DFT results

Calculations on a N-for-O substitution in monoclinic hafnia (P2_1/c) (charge 0, spin 1/2, on the O site with 3 Hf at a mean 2.08 Å, about C1 symmetry, nucleus: O with 3 Hf at 2.03 to 2.15 Å, 2.78 Å from the atom with the most spin) with DD-PBE0 on HSE06 geometries (remark: this charge is never the stable one) yield a ¹⁷O isotropic hyperfine coupling constant of -11.5 MHz, a ¹⁷O dipolar hyperfine coupling T (A∥ = a_iso + 2T) of -5.58 MHz, an electric quadrupole interaction constant eQV_zz/h of O-17 of 0.91 MHz and an integrated spin magnetization in the atom's Voronoi volume of 0.033 electrons.
Calculations on the Al–N complex (Al_Si–N_O) in low quartz (silicon dioxide) (charge +1, spin 1/2, about C1 symmetry, nucleus: O with 2 Si at 1.59 to 1.63 Å, 2.73 Å from the atom with the most spin) with DD-PBE0 on HSE06 geometries yield a ¹⁷O isotropic hyperfine coupling constant of -5.76 MHz, a ¹⁷O dipolar hyperfine coupling T (A∥ = a_iso + 2T) of -3.47 MHz, an electric quadrupole interaction constant eQV_zz/h of O-17 of -5.48 MHz and an integrated spin magnetization in the atom's Voronoi volume of 0.017 electrons.